Computed values

| Crystal | Symmetry | System | Method | γ_surf [J/m²] |
|---|---|---|---|---|
| Ca2CuF8 | C2/m | (100) surface, 13.3 Å film | r²SCAN | 0.58 |